* RbLuO2 (space group R-3m, No. 166), H interstitial defect: r2SCAN with HSE06 band edges transition level above valence band (+1/-1) 3.45 eV, transition level below conduction band (+1/-1) 1.57 eV
* wolframite-type scandium tantalate, Co on the Sc site: r2SCAN with HSE06 band edges transition level above valence band (+3/+2) 0.66 eV, transition level below conduction band (+3/+2) 5.14 eV, transition level above valence band (+2/+1) 0.96 eV, transition level below conduction band (+2/+1) 4.84 eV, transition level above valence band (+1/0) 1.43 eV, transition level below conduction band (+1/0) 4.38 eV
* CdGaPS (space group R3m), In on Cd's site: r2SCAN with HSE06 band edges transition level above valence band (+1/0) 2.11 eV, transition level below conduction band (+1/0) 0.02 eV
* Ca2Sb2S5 (space group P21/c, No. 14), S-on-Sb antisite defect, on the 4e position, fractional coordinates 0.38, 0.66, 0.95: HSE06 transition level above valence band (+1/-1) 0.88 eV, transition level below conduction band (+1/-1) 1.26 eV
* sinoite (disilicon dinitride oxide), pair made of Al on the Si site and C on the N site: HSE06 transition level above valence band (0/-1) 1.24 eV, transition level below conduction band (0/-1) 5.37 eV, transition level above valence band (-1/-2) 3.82 eV, transition level below conduction band (-1/-2) 2.78 eV
* monoclinic HfO2 (space group P21/c), La on Hf's site next to Sr on Hf's site: PBE0 (remark: the host may rearrange around La_Hf–Sr_Hf(0); the host may rearrange around La_Hf–Sr_Hf(-1)) transition level above valence band (0/-1) 1.28 eV
* InGaO3 (space group R-3), F on O's site: HSE06 transition level above valence band (+1/0) 3.40 eV, transition level below conduction band (+1/0) 0.02 eV
* gallium arsenide, pair made of an As-on-Ga antisite defect and Be on the Ga site: r2SCAN transition level above valence band (+1/0) 0.45 eV, transition level above valence band (0/-1) 0.84 eV
* GeSb2Se4 (space group R-3m, No. 166), Se-site vacancy, 6c position, (x, y, z) = (0, 0, 0.13): DD-RSH-CAM (remark: further charges may be stable) transition level above valence band (+2/+1) 0.31 eV, transition level below conduction band (+2/+1) 0.00 eV, transition level above valence band (+1/0) 0.31 eV, transition level below conduction band (+1/0) 0.00 eV
* scheelite-type dysprosium niobate, O-site vacancy: HSE06 (remark: further charges may be stable; 4f levels left out) transition level above valence band (+2/+1) 3.27 eV, transition level below conduction band (+2/+1) 2.19 eV, transition level above valence band (+1/0) 4.07 eV, transition level below conduction band (+1/0) 1.39 eV
* BiRhS (space group P213), interstitial H: DD-RSH-CAM transition level above valence band (+1/0) 0.76 eV, transition level below conduction band (+1/0) 0.00 eV
* ordered In0.25Al0.75P (space group P-43m, No. 215), Sn on the In site: HSE06 (remark: further charges may be stable) transition level above valence band (+1/0) 2.33 eV, transition level below conduction band (+1/0) 0.08 eV
* Cu2Ga2Se3S (space group C2, No. 5), Cu-on-Ga antisite defect: HSE06 transition level above valence band (-1/-2) 0.80 eV, transition level below conduction band (-1/-2) 0.73 eV
* AgZnInSe3 (space group Cm), N on Se's site, site 2a at 0.18 0 0.94: DD-RSH-CAM transition level above valence band (0/-1) 0.11 eV, transition level below conduction band (0/-1) 1.24 eV
* orthorhombic perovskite scandium aluminate, Sc-on-Al antisite defect: r2SCAN with HSE06 band edges transition level above valence band (0/-1) 5.90 eV, transition level below conduction band (0/-1) 0.67 eV, transition level above valence band (-1/-2) 6.25 eV, transition level below conduction band (-1/-2) 0.33 eV
* K3(SeO4)F (space group I4/mcm, No. 140), F-on-O antisite defect: HSE06 transition level above valence band (+1/0) 2.82 eV, transition level below conduction band (+1/0) 3.39 eV, transition level above valence band (0/-1) 3.11 eV, transition level below conduction band (0/-1) 3.10 eV
* aluminum nitride, pair made of C on the N site and a N-site vacancy: HSE06 (remark: at or just beyond a band edge in HSE06) transition level above valence band (-2/-3) 5.87 eV, transition level below conduction band (-2/-3) -0.27 eV
* Al5As3S3 (space group Pmm2, No. 25), Al-site vacancy, site at 0 0 0, multiplicity 1, Wyckoff letter a: HSE06 (remark: further charges may be stable) transition level above valence band (+1/-1) 0.90 eV, transition level below conduction band (+1/-1) 1.41 eV, transition level above valence band (-1/-2) 1.07 eV, transition level below conduction band (-1/-2) 1.23 eV, transition level above valence band (-2/-3) 1.74 eV, transition level below conduction band (-2/-3) 0.57 eV
* MgHgCd2Se4 (space group I-42m, No. 121), In on the Cd site: HSE06 transition level above valence band (+1/0) 1.59 eV, transition level below conduction band (+1/0) 0.01 eV
* SrAl2S4 (space group Fddd), S vacancy, site 32h at 0.0 0.25 0.67: HSE06 (remark: further charges may be stable) transition level above valence band (+2/0) 2.20 eV, transition level below conduction band (+2/0) 2.61 eV, transition level above valence band (0/-1) 4.21 eV, transition level below conduction band (0/-1) 0.61 eV, transition level above valence band (-1/-2) 4.41 eV, transition level below conduction band (-1/-2) 0.41 eV
* vanadium oxytrifluoride (space group P21/c, No. 14), H interstitial defect: r2SCAN+rVV10 with HSE06 band edges transition level above valence band (+1/0) 3.62 eV, transition level below conduction band (+1/0) 1.78 eV
* CaAcAgTe3 (space group P21/m, No. 11), Te-site vacancy, on the 2e position, fractional coordinates 0.75, 0.25, 0.99: r2SCAN+rVV10 with HSE06 band edges (remark: further charges may be stable) transition level above valence band (+2/+1) 0.49 eV, transition level below conduction band (+2/+1) 0.99 eV, transition level above valence band (+1/0) 0.62 eV, transition level below conduction band (+1/0) 0.85 eV
* MgBeSn2As4 (space group I-4, No. 82), As-site vacancy: r2SCAN+rVV10 with HSE06 band edges transition level above valence band (+1/0) 0.15 eV, transition level below conduction band (+1/0) 1.12 eV, transition level above valence band (0/-1) 0.49 eV, transition level below conduction band (0/-1) 0.78 eV
* PrErH2Cl4 (space group P-6m2, No. 187), Pr-site vacancy: HSE06 (remark: further charges may be stable; 4f levels left out) transition level above valence band (+1/-1) 2.27 eV, transition level below conduction band (+1/-1) 2.72 eV, transition level above valence band (-1/-3) 4.78 eV, transition level below conduction band (-1/-3) 0.22 eV